ScCuGe (P-62m) by r²SCAN -> ΔHf -0.71 eV/atom